LDA gives AuNi4 (R-3m) (at 4 GPa) a D(E) averaged from about 0.2 eV below to about 0.2 eV above EF of 1.618 states/eV per atom, a degree of spin polarisation around EF of -75.41 % and a maximum site-projected spin moment of 0.624 Bohr magnetons.
r²SCAN predicts that AlRh5 (P4/mmm) has a D(E) averaged from about 0.2 eV below to about 0.2 eV above EF of 1.046 states/eV per atom, a Drude plasma energy ħω_p averaged over directions of 6.188 eV, a Drude plasma frequency for light polarized in the basal plane of 6.677 eV, a directionally averaged resistivity–mean free path product of 6.253 10⁻¹⁶ Ω m², a product of resistivity and electron mean free path in the ab plane of 5.343 10⁻¹⁶ Ω m² and a (ρλ)_c of 9.483 10⁻¹⁶ Ω m².
SCAN predicts that Ti2Mg (I4/mmm) has a D(E) averaged from about 0.2 eV below to about 0.2 eV above EF of 0.562 states/eV per atom and a Fermi-surface average of vF of 2.653 10⁵ m/s.
PBEsol+SOC predicts that In2Pt3Sr (P6/mmm) (on the lattice of SrPt3Al2) (remark: doubtful) has a D(E) averaged from about 0.2 eV below to about 0.2 eV above EF of 0.289 states/eV per atom.
TM gives V2Te (I4/mmm) a D(E) averaged from about 0.2 eV below to about 0.2 eV above EF of 1.162 states/eV per atom and a Fermi-surface average of vF of 2.886 10⁵ m/s.
HSE06 gives NbCaP (P4/nmm) a D(E) averaged from about 0.2 eV below to about 0.2 eV above EF of 0.638 states/eV per atom.
LDA gives AlRhWNb (P4mm) a D(E) averaged from about 0.2 eV below to about 0.2 eV above EF of 0.777 states/eV per atom and a Fermi-surface average of vF of 3.108 10⁵ m/s.
AM05 predicts that SnCuNb4 (I422) (on the lattice of Nb4CuGa) has a D(E) averaged from about 0.2 eV below to about 0.2 eV above EF of 0.732 states/eV per atom.